Simulation summary

Q: What does ωB97X-D3(BJ) give for the transition state of the gas-phase reaction SiCl(CH3)3 + SiH(OSiH3)3 → Si(CH3)3(Si(OSiH3)3) + HCl (singlet path; second reactant: a molecular model of a hydride; surface modeled: silica)?
A: The Si-Cl distance (breaking bond) is 3.14 Å, the Si-Cl Mayer bond order (breaking bond) is 0.15, the H-Si distance (breaking bond) is 1.69 Å, the H-Si Mayer bond order (breaking bond) is 0.36, the Si-Si distance (forming bond) is 2.61 Å and the Si-Si Mayer bond order (forming bond) is 0.49.

Task: estimate the ωB97X-D3(BJ) result for gaseous SiCl(NMe2)⁻ (doublet, anion of: chloro(dimethylamido)silicon).
Answer: Si-Cl distance 2.306 Å, Si-N distance 1.790 Å and Cl-Si-N angle 98 degrees

Q: What does PBE0-D3(BJ) give for gaseous SiCl4(C2H4)?
A: The Si-Cl distance (centre to ligand) is 2.023 Å, the Si-C distance (centre to ligand) is 4.091 Å, the intrinsic atomic orbital charge on the central Si is 1.13 e and the Bader charge on the central Si is 2.96 e.

Task: estimate the ωB97X-D3(BJ) result for the gas-phase reaction SiCl3(CH2CH2CH3) + cyclo[NHSiH2NHSiH2] → SiCl2(CH2CH2CH3)(cyclo[NSiH2NHSiH2]) + HCl (second reactant: a molecular model of a silazane ring of two Si; surface modeled: silicon nitride).
Answer: Si-Cl distance (reacting bond in the first reactant) 2.04 Å, Si-Cl Mayer bond order (reacting bond in the first reactant) 1.20 and Hirshfeld charge on the Si in the first reactant 0.36 e

Task: estimate the ωB97X-D3(BJ) result for the gas-phase reaction SiCl3(CH2CH2CH3) + Si(O)(OSiH3)2 → SiCl(OSiH3)2(OSiCl2(CH2CH2CH3)) (second reactant: a molecular model of a silanone, which is an Si=O; surface modeled: silica).
Answer: Si-Cl distance (broken bond, in the product) 3.72 Å, Si-Cl Mayer bond order (broken bond, in the product) 0.00, Si-O distance (new bond in the product) 1.62 Å, Si-O Mayer bond order (new bond in the product) 1.15, Si-Cl distance (new bond in the product) 2.05 Å and Si-Cl Mayer bond order (new bond in the product) 1.14

Q: What does ωB97X-D3(BJ) give for the saddle point for the gas-phase SiHCl3 + (CH3)2NNH2 → SiHCl2NHN(CH3)2 + HCl protonolysis reaction (on the singlet potential energy surface)?
A: The Si-Cl distance (breaking bond) is 2.89 Å, the Si-Cl Mayer bond order (breaking bond) is 0.31, the H-N distance (breaking bond) is 1.10 Å, the H-N Mayer bond order (breaking bond) is 0.71, the Si-N distance (forming bond) is 1.84 Å and the Si-N Mayer bond order (forming bond) is 0.90.

Task: estimate the ωB97X-D3(BJ) result for the gas-phase reaction SiCl3(CH2CH2CH3) + SiF(OH)(OSiH3)2 → SiCl2(CH2CH2CH3)(OSiF(OSiH3)2) + HCl (second reactant: a molecular model of a silanol beside a fluoride; surface modeled: silica).
Answer: Si-Cl distance (reacting bond in the first reactant) 2.04 Å, Si-Cl Mayer bond order (reacting bond in the first reactant) 1.20, Hirshfeld charge on the Si in the first reactant 0.36 e, H-O distance (reacting bond in the second reactant) 0.96 Å and H-O Mayer bond order (reacting bond in the second reactant) 0.93

Q: What does ωB97X-D3(BJ) give for the SiHCl2CH2CH3···Al(C2H5)2Cl product complex formed by gas-phase ligand exchange between SiHCl3 and Al(C2H5)3 (spin singlet)?
A: The Si-Cl distance (bond that the reaction breaks) is 3.38 Å, the Si-Cl Mayer bond order (bond that the reaction breaks) is 0.06, the Al-C distance (bond that the reaction breaks) is 4.33 Å, the Al-C Mayer bond order (bond that the reaction breaks) is 0.00, the Si-C distance (bond that the reaction forms) is 1.85 Å and the Si-C Mayer bond order (bond that the reaction forms) is 1.12.

Q: What does B3LYP-D4/C-PCM give for the first transition state in the aqueous cleavage of the Si-Cl bond of SiCl3-Cl by water (3 further explicit waters, in pure water, associative path; at this point: Si-O forms)?
A: The Si-Cl distance (bond to the leaving group) is 2.053 Å, the magnitude of the imaginary frequency is 112 cm-1, the Si-O distance (forming bond) is 2.518 Å and the angle between the forming bond and the bond to the leaving group is 78 degrees.

Q: What does ωB97X-D3(BJ) give for the entrance-channel complex of the gas-phase MoCl4 + Si2H6 → MoHCl3 + SiH3SiH2Cl exchange reaction (2S+1 = 3)?
A: The Si-Cl distance (bond that the reaction forms) is 3.27 Å and the Si-Cl Mayer bond order (bond that the reaction forms) is 0.03.

Task: estimate the ωB97X-D3(BJ) result for the gas-phase transition state leading from Ir(CH2CHCH2)(CO)2 and SiH2Cl2 to the oxidative-addition product Ir(CH2CHCH2)(SiH2Cl)Cl(CO)2 (on the singlet potential energy surface).
Answer: Si-Cl distance (breaking bond) 2.18 Å, Si-Cl Mayer bond order (breaking bond) 0.89, Ir-Si distance (forming bond) 2.66 Å, Ir-Si Mayer bond order (forming bond) 0.42, Ir-Cl distance (forming bond) 2.57 Å and Ir-Cl Mayer bond order (forming bond) 0.28

Q: What does ωB97X-D3(BJ) give for the transition structure for formation of BHCl2 and SiH3Cl via gas-phase ligand exchange of BCl3 with SiH4 (on the singlet potential energy surface)?
A: The Si-Cl distance (forming bond) is 2.40 Å and the Si-Cl Mayer bond order (forming bond) is 0.54.